MnFeCoNi (space group Pmm2, no. 25), -1.6% (001) biaxial strain; PET-OMat-S (machine-learned potential); strain energy: 6.439 meV per atom; average in-plane normal stress (+ tensile, − compressive): -6.350 GPa
MgIn (space group P4/mmm, no. 123), -2% (110) biaxial strain; AM05 (remark: doubtful); strain energy: 6.082 meV per atom
AuSn2 (space group I4/mmm, no. 139), -3.6% (001) biaxial strain; PET-MAD-S 1.6 (machine-learned potential); strain energy: 12.27 meV per atom; average in-plane normal stress (+ tensile, − compressive): -2.281 GPa
ThRu2Ge2 (space group I4/mmm), +0.8% uniaxial strain along [110]; PET-OMat-S (machine-learned potential); strain energy: 0.896 meV per atom; uniaxial stress (tension positive): 1.878 GPa
ordered Ba0.5Sr0.5TiO3 (space group Fm-3m, no. 225), -2% (111) biaxial strain; CHGNet 0.3.0 (machine-learned potential); strain energy: 10.13 meV per atom; average in-plane normal stress (+ tensile, − compressive): -6.559 GPa
ordered PtNiSi0.5Ge1.5 (space group Pm, no. 6), -1.5% (010) biaxial strain; SevenNet-0 (machine-learned potential); strain energy: 1.395 meV per atom; average in-plane normal stress (+ tensile, − compressive): -1.062 GPa
NaBiH6 (space group R-3, no. 148), (0001) in-plane biaxial strain of +1.5%, no out-of-plane cell relaxation; MACE-MPA-0 (machine-learned potential); strain energy: 0.816 meV per atom; average in-plane normal stress (+ tensile, − compressive): 0.585 GPa
ordered ZnSn0.5Ge0.5O3 (space group R3, no. 146), +1.6% (10-10) biaxial strain; PBEsol; strain energy: 5.037 meV per atom; average in-plane normal stress (+ tensile, − compressive): 5.006 GPa
Sn2GeC (space group P-4m2), -2% biaxial strain in the (001) plane; PET-OMat-S (machine-learned potential); strain energy: 4.716 meV per atom; average in-plane normal stress (+ tensile, − compressive): -1.774 GPa
LaAlSi (space group I4_1md, no. 109), (001) in-plane biaxial strain of +2%, no out-of-plane cell relaxation; PBE; strain energy: 9.104 meV per atom; average in-plane normal stress (+ tensile, − compressive): 3.100 GPa
Mg5ZnO6 (space group Cmmm, no. 65), +0.5% (001) biaxial strain; PBEsol; strain energy: 0.384 meV per atom; average in-plane normal stress (+ tensile, − compressive): 1.552 GPa
ordered MgSe0.4Te0.6 (space group C2/m, no. 12), [100]–[010] shear strain: +3.38%; PBE; strain energy: 2.862 meV per atom; stress in shear: 1.113 GPa
SnGeSi (space group Cm, no. 8), +1.6% (001) biaxial strain; MACE-MPA-0 (machine-learned potential); strain energy: 3.543 meV per atom; average in-plane normal stress (+ tensile, − compressive): 1.343 GPa
cubic SrTiO3 (space group Pm-3m), -3% biaxial strain in the (111) plane, other dimensions held; PET-OMAD-S (machine-learned potential); strain energy: 30.17 meV per atom; average in-plane normal stress (+ tensile, − compressive): -14.71 GPa
GeTiO4 (space group P-3m1, no. 164), [11-20] axis strained by +2.25%, remaining dimensions unchanged; MACE-MPA-0 (machine-learned potential); strain energy: 3.972 meV per atom; uniaxial stress (tension positive): 2.419 GPa
FeCoSi4 (space group R-3m), +2.4% biaxial strain in the (0001) plane; PBE (remark: doubtful); strain energy: 12.09 meV per atom